First-principles data

[r2SCAN+rVV10] Er3CuSnS7 (P63): mass per unit volume = 6.12 g/cm^3, energy relative to competing phases = 16 meV atom⁻¹
[r2SCAN+U+rVV10] double perovskite Sr2MgTeO6 (I4/m): mass per unit volume = 5.71 g/cm^3
[r2SCAN] BaP2 (P21/c): mass per unit volume = 4.06 g/cm^3, energy relative to competing phases = -5 meV atom⁻¹, cohesive energy Ec = 3.94 eV per atom
[r2SCAN+rVV10] Sc2NiGe (P21/m): mass per unit volume = 5.21 g/cm^3, energy relative to competing phases = 38 meV atom⁻¹, cohesive energy Ec = 5.10 eV per atom, N(EF) = 0.17 per eV per atom
[rev-vdW-DF2] TlScO2 (Pmmn): mass per unit volume = 7.03 g/cm^3, energy relative to competing phases = 31 meV atom⁻¹
[r2SCAN+D4] stage-2 LiC12: mass per unit volume = 2.26 g/cm^3, energy relative to competing phases = 3 meV atom⁻¹, N(EF) = 0.13 per eV per atom
[r2SCAN] Hf2Zr3N4 (P-3m1): mass per unit volume = 9.57 g/cm^3, energy relative to competing phases = 39 meV atom⁻¹, cohesive energy Ec = 7.17 eV per atom, N(EF) = 0.45 per eV per atom
[r2SCANh] Zn7BeTi8N16 (P1): mass per unit volume = 4.80 g/cm^3, energy relative to competing phases = 22 meV atom⁻¹